Simulation summary

When MgZn7S7Se in P3m1 is calculated with PET-OMAD-S (machine-learned potential), the average κL at room temperature is 13.39 W/m-K, the phonon thermal conductivity κph in the plane normal to c at room temperature is 15.21 W/m-K, the c-axis lattice thermal conductivity at room temperature is 9.741 W/m-K and the isotropic average of the lattice thermal conductivity tensor at room temperature in the absence of isotopic disorder is 14.34 W/m-K.

We ran r²SCAN on AuInTe4 in C2/m (ε_biax = -1.5% in the (001) plane) and found that its average volume per atom is 29.7 Å³ per atom.

We ran MACE-MPA-0 (machine-learned potential) on GaSbO4 in P21/c and found that its E_form is -1.78 eV per atom.

When LaCoNiP2 in I-4m2 is calculated with PET-OMat-S (machine-learned potential), the bulk modulus B0 is 109 GPa.